formula; case; functional; remark; result
aqueous Ge(SiH3)(OH)2-SiH3 + HF reaction (Ge–Si cleavage, SiGe cluster model); no extra explicit waters, [etchant] = 1 mol/L, direct path with no adduct formed; ωB97M-V/SMD//B3LYP-D4; "this method missed its lab check; ωB97M-V's barriers for Ge and SiGe are far above those from measured etch rates"; "ΔG‡ at 25 °C (maximum rise in G from the reactants or any prior minimum) 177.2 kJ mol⁻¹; base-10 logarithm of the per-bond Eyring rate in s⁻¹ at 25 °C and an etchant concentration of 1 mol L⁻¹ -18.2; log k2 (Eyring, per bond, k2 in M⁻¹ s⁻¹, 25 °C, infinite dilution) -18.0"
low-k OSG Si-C scission by 2 HF (aqueous, cluster model Si(OSiH3)2(OH)-CH3); 3 extra explicit H2O, [preassociated etchant] = 1 M, associative alternative to the lowest-energy path found; PBE0-D3(BJ)/SMD//B3LYP-D4; this method missed its lab check; ΔG‡ at 25 °C (maximum rise in G from the reactants or any prior minimum) 179.5 kJ mol⁻¹
Si(CH3)2(OH)-OH + H2O reaction (aqueous, H3PO4-assisted, Si-O cleavage, low-k OSG cluster model); with 3 extra explicit water molecules and 1 M etchant, via an associative route other than the lowest route identified; LC-ωPBE-D3(BJ)/SMD//B3LYP-D4; this method missed its lab check; ΔG‡ at 25 °C (maximum rise in G from the reactants or any prior minimum) 89.6 kJ mol⁻¹
H3O⁺-assisted hydrolysis of Si(OSiH3)2F–OSiH3 (a cluster mimicking SiO2) at the Si–O bond in water; with 3 extra explicit water molecules and 1 M etchant, via an associative route other than the lowest route identified; PBE0-D3(BJ)/SMD//B3LYP-D4; "this method missed its lab check; probably too high, as the hydronium must stay beside the bond"; ΔG‡ at 25 °C (maximum rise in G from the reactants or any prior minimum) 91.2 kJ mol⁻¹
aqueous MoO2(OH)-OMoO2OH + H3PO4 reaction (Mo–O cleavage, MoO3 cluster model); no further explicit waters, etchant at 1 mol/L, an alternative to the lowest path found, a path on which the metal first binds the new group; r2SCAN-D4/SMD//B3LYP-D4; "this method missed its lab check; the metal has fewer neighbors than in many solids, so may react far more easily than its film; the metal may hold too few waters; ωB97M-V's barriers on metals are below measured ones; forms with a further bridge, which can be much lower, were left out"; ΔG‡ at 25 °C (maximum rise in G from the reactants or any prior minimum) 35.4 kJ mol⁻¹
Si-C bond of SiF3-CH2OH cleaved by water in aqueous solution (a cluster model of an as-made or plasma-treated low-k film); 3 additional explicit water molecules, pure water, associative mechanism; LC-ωPBE-D3(BJ)/SMD//B3LYP-D4; this method missed its lab check; "ΔG‡ at 25 °C (maximum rise in G from the reactants or any prior minimum) 128.4 kJ mol⁻¹; log10 of the Eyring rate constant per bond (s⁻¹) in pure water at 25 °C -9.7"
aqueous oxidation of the Si-Si bond of SiH(OSiH3)(SiH3)-SiH3 (a cluster model of silicon's native oxide) by ClO⁻; oxidation in a single elementary step, 1 molar etchant, 3 more waters included explicitly; PBE0-D3(BJ)/SMD//B3LYP-D4; "this method missed its lab check; only the oxidant's O transfer was searched, and its Cl transfer may be much faster"; "ΔG‡ at 25 °C (maximum rise in G from the reactants or any prior minimum) 49.1 kJ mol⁻¹; base-10 logarithm of the per-bond Eyring rate in s⁻¹ at 25 °C and an etchant concentration of 1 mol L⁻¹ 4.2"
aqueous-phase scission of the silicon–nitrogen bond in SiF3-NHBH2 (a molecular model for SiBN) by the HF2⁻ ion; 3 additional explicit water molecules, 1 M etchant, associative mechanism; ωB97M-V/SMD//B3LYP-D4; "this method missed its lab check; ωB97M-V's Si-N barriers are far below those from measured etch rates"; "ΔG‡ at 25 °C (maximum rise in G from the reactants or any prior minimum) 49.6 kJ mol⁻¹; base-10 logarithm of the per-bond Eyring rate in s⁻¹ at 25 °C and an etchant concentration of 1 mol L⁻¹ 4.1; log k2 (Eyring, per bond, k2 in M⁻¹ s⁻¹, 25 °C, infinite dilution) 7.8"
aqueous-phase attack of the OH⁻ ion that cleaves the Si–N bond of Si(OH)3-NHSiH3 (a cluster representing silicon nitride); 2 additional explicit water molecules, 1 M etchant, associative mechanism; PBE0-D3(BJ)/SMD//B3LYP-D4; "this method missed its lab check; ωB97M-V's Si-N barriers are far below those from measured etch rates"; "ΔG‡ at 25 °C (maximum rise in G from the reactants or any prior minimum) 56.3 kJ mol⁻¹; base-10 logarithm of the per-bond Eyring rate in s⁻¹ at 25 °C and an etchant concentration of 1 mol L⁻¹ 2.9"
the aqueous oxidation of the Si-Ge bond of Si(GeH3)3-GeH3 (a cluster model of SiGe) by H2O2 with HF; 3 further explicit waters, etchant at 1 mol/L, its parts already together, one-step oxidation; ωB97M-V/SMD//B3LYP-D4; "this method missed its lab check; ωB97M-V's barriers for Ge and SiGe are far above those from measured etch rates"; "ΔG‡ at 25 °C (maximum rise in G from the reactants or any prior minimum) 148.0 kJ mol⁻¹; common logarithm of the transition-state theory (TST) rate per bond per second with 1 molar pre-associated etchant at 25 °C -13.1"
aqueous Sn(OH)3-OSn(OH)3 + HF reaction (Sn–O cleavage, SnO2 cluster model); explicit solvation by 6 extra H2O, etchant conc. 1 M, alternate mechanism to the lowest found, via initial addition of the new ligand to the metal; ωB97M-V/SMD//B3LYP-D4; "this method missed its lab check; the metal has fewer neighbors than in many solids, so may react far more easily than its film; the metal may hold too few waters; ωB97M-V's barriers on metals are below measured ones; forms with a further bridge, which can be much lower, were left out"; ΔG‡ at 25 °C (maximum rise in G from the reactants or any prior minimum) 58.2 kJ mol⁻¹
Si–Si bond breaking by HF attack on Si(SiH3)(OH)2-SiH3 in water (cluster model for Si); 2 additional explicit water molecules, 1 M etchant, associative mechanism; ωB97M-V/SMD//B3LYP-D4; this method missed its lab check; "ΔG‡ at 25 °C (maximum rise in G from the reactants or any prior minimum) 78.7 kJ mol⁻¹; base-10 logarithm of the per-bond Eyring rate in s⁻¹ at 25 °C and an etchant concentration of 1 mol L⁻¹ -1.0; log k2 (Eyring, per bond, k2 in M⁻¹ s⁻¹, 25 °C, infinite dilution) -1.0"
the aqueous cleavage of the Si-N bond of SiF3-N(CH3)2 (a cluster model of SiCN) by H3PO4; 3 further explicit waters, etchant at 1 mol/L, an alternative to the lowest path found, associative path; LC-ωPBE-D3(BJ)/SMD//B3LYP-D4; "this method missed its lab check; ωB97M-V's Si-N barriers are far below those from measured etch rates"; ΔG‡ at 25 °C (maximum rise in G from the reactants or any prior minimum) 85.2 kJ mol⁻¹
the aqueous cleavage of the Mo-O bond of MoO2(OH)-OMoO2OH (a cluster model of MoO3) by NH2OH (by its O); 3 further explicit waters, etchant at 1 mol/L, an alternative to the lowest path found, a path on which the metal first binds the new group; LC-ωPBE-D3(BJ)/SMD//B3LYP-D4; "this method missed its lab check; the metal has fewer neighbors than in many solids, so may react far more easily than its film; the metal may hold too few waters; ωB97M-V's barriers on metals are below measured ones; forms with a further bridge, which can be much lower, were left out"; ΔG‡ at 25 °C (maximum rise in G from the reactants or any prior minimum) 42.1 kJ mol⁻¹
Si–N bond cleavage in Si(NH2)2(OH)-NH2 (a silicon nitride cluster model) by HF2⁻ with NH4⁺ in aqueous solution; 3 additional explicit water molecules, 1 M preassociated etchant, associative pathway; LC-ωPBE-D3(BJ)/SMD//B3LYP-D4; "this method missed its lab check; ωB97M-V's Si-N barriers are far below those from measured etch rates"; "activation free energy at 25 °C (largest rise from the reactants or any earlier minimum, on or off the pathway) 32.0 kJ mol⁻¹; common logarithm of the transition-state theory (TST) rate per bond per second with 1 molar pre-associated etchant at 25 °C 7.2"
Hf–O bond cleavage by H3PO4 in the hafnium silicate cluster model Hf(OH)3-OSi(OH)3 in aqueous solution; explicit solvation by 3 extra H2O, etchant conc. 1 M, alternate mechanism to the lowest found, via initial addition of the new ligand to the metal; PBE0-D3(BJ)/SMD//B3LYP-D4; "this method missed its lab check; the metal has fewer neighbors than in many solids, so may react far more easily than its film; the metal may hold too few waters; ωB97M-V's barriers on metals are below measured ones; forms with a further bridge, which can be much lower, were left out"; ΔG‡ at 25 °C (maximum rise in G from the reactants or any prior minimum) 52.1 kJ mol⁻¹